{"compound": "nitratine (NNaO3)", "space_group": "R-3c, #167", "system": "Ge_N center, 1 in 6", "method": "DFT (r2SCAN)", "substitution energy [eV]": -0.3}
{"compound": "AgCuS", "space_group": "Cmcm, #63", "system": "Zn_Cu center, 1 in 8", "method": "PET-OMat-S+D3(BJ) (machine-learned potential)", "remark": "doubtful: it relaxed to a cell whose proportions differ from the given one's by over 8%", "substitution energy [eV]": 0.0}
{"compound": "AsCa2Cl", "space_group": "P3m1, #156", "system": "Se_Cl center, 1 in 9", "method": "PBE+D3(BJ)", "substitution energy [eV]": 1.9}
{"compound": "A15 AuTi3", "system": "In_Au center, 1 in 8", "method": "PET-MAD-S 1.6 (machine-learned potential)", "substitution energy [eV]": 1.0}
{"compound": "B2 GaNi", "space_group": "Pm-3m, #221", "system": "Cu_Ni center, 1 in 16", "method": "DFT (r2SCAN)", "substitution energy [eV]": 0.7}
{"compound": "LuTaO4", "space_group": "P2/c", "system": "Zr substituting for Ta, 1 in 4", "method": "DFT (PBE)", "substitution energy [eV]": 1.4}
{"compound": "AuGaZn", "space_group": "P31m, #157", "system": "Cu_Au center (next to 6 Ga and 3 Zn), 1 in 9", "method": "DFT (r2SCAN)", "substitution energy [eV]": 0.2}
{"compound": "ordered PtGe0.5Si0.5", "space_group": "P2_1/m, #11", "system": "Bi_Si center, 1 in 8", "method": "DFT (PBE)", "remark": "doubtful: it includes the strain energy of another functional's geometry", "substitution energy [eV]": 2.3}
{"compound": "HfSeTe", "space_group": "P3m1, #156", "system": "Sb_Se center, 1 in 9", "method": "PBE+D3(BJ)", "substitution energy [eV]": 2.1}
{"compound": "HgMg2S2Se", "space_group": "P3m1, #156", "system": "Sb_Se center, 1 in 4", "method": "PBEsol+D3", "remark": "doubtful: it includes the strain energy of another functional's geometry", "substitution energy [eV]": 1.6}
{"compound": "AlAsGaSb", "space_group": "Pmm2, #25", "system": "Ge_Ga center, 1 in 8", "method": "DFT (r2SCAN)", "substitution energy [eV]": 1.3}
{"compound": "InN4ScY2", "space_group": "I-4m2, #119", "system": "O_N center (next to 1 In, 2 Sc and 3 Y), 1 in 16", "method": "MACE-MPA-0+D3(BJ) (machine-learned potential)", "substitution energy [eV]": -3.4}